Simulation summary

Q: What does r2SCAN+rVV10 give for a single Ru adatom on Cu(110) under 1.5% of biaxial compression?
A: The shortest interatomic distance to Cu at the top of the lowest hopping barrier is 2.42 Å, the perpendicular height at the transition state for the most favourable hop, referenced to the clean surface's highest atom is 0.98 Å, the Bader charge at the transition state for the most favourable hop is -0.10 e and the magnitude of the adatom's Hirshfeld magnetic moment (spin only) at the easiest hop's transition state is 1.95 μB.